First-principles data

Measurements on Li2O (Fm-3m) find a formation enthalpy of -596 kJ/mol (298 K). antifluorite lithium oxide was studied in PBEsol, where its ΔH_f equals -1.87 eV atom⁻¹.
A neutral Ac vacancy in Na2AcYSe4 (P2/m) (32-atom cell, from the pure elements) was studied in TPSS (remark: doubtful: it includes the strain energy of another functional's geometry), where its ΔE_f equals 8.49 eV.
Within PBEsol+D3(BJ), a phosphorus-on-zinc substitution in tetragonal Cu2ZnSnS4 (CZTS) (I-4, no. 82) (1 out of 4) (remark: doubtful: it includes the strain energy of another functional's geometry) is found to have a substitution energy E_sub of 3.23 eV.
O substituting for Cl in CdSnSCl2 (Cmcm) (1 in 12) was studied in r²SCAN0, where its calculated ε(lowest unoccupied) − ε(highest occupied) equals 2.287 eV, its net spin magnetisation per cell equals 1 μB and its largest atomic spin magnetic moment equals 0.334 μB.
Within HSE06, triclinic CoIr3P4Sb4 (P1, no. 1) is found to have a ΔH_f of -0.62 eV atom⁻¹.
Within r2SCAN, a germanium-on-arsenic substitution in tetragonal As2BaCu6 (P4/mmm, no. 123) (25% Ge-doped) is found to have an a-axis length of 4.161 Å, a lattice parameter c of 8.816 Å, an average nearest-neighbor distance at the 5-coordinate dopant site of 2.440 Å and a relative change in volume per atom of 0.237 %.
An arsenic-on-sulfur substitution (next to 2 Cd and 2 Zn) in orthorhombic CdS2Se2Zn3 (Amm2, no. 38) (12.5% As-doped) was studied in HSE06 (remark: doubtful: the run may have ended in a false, metastable or unconverged electronic or spin state), where its calculated largest spacing between adjacent energy levels near the Fermi level equals 1.601 eV, its net spin magnetisation per cell equals 0.000 μB and its largest atomic spin magnetic moment equals 0.000 μB.
A fluorine-on-boron substitution in CrB-type nickel monoboride (1 out of 12) was studied in PBEsol, where its density of states within about 0.4 eV of the Fermi energy equals 0.371 states/eV per atom.
A rhodium-on-aluminum substitution in monoclinic AlO4W (C2/m, no. 12) (1 out of 6) was studied in WC, where its calculated largest spacing between adjacent energy levels near the Fermi level equals 0.735 eV and its calculated ε(lowest unoccupied) − ε(highest occupied) equals 0.735 eV.
A 2D sheet of monoclinic HfSe4Te (C2/m, no. 12) (2 layers thick) was studied in optB88-vdW, where its cleaving energy equals 0.38 J m-2.
A neutral vacant copper site (site 5 of 5) in orthorhombic Cu10MgSr (Pmmm, no. 47) (24 atoms per supercell, pure elements as reference) was studied in PBEsol, where its ΔE_f equals 1.19 eV.
Within PBEsol, the (110) tetragonal MgScZr surface (I4mm, no. 107) (11.3 Å thick film) is found to have a calculated band gap of 0.00 eV.